Calculated properties

HfIrPtNi in Pmmm, orthorhombic by r2SCAN+rVV10 => volume per atom 14.6 Å3/atom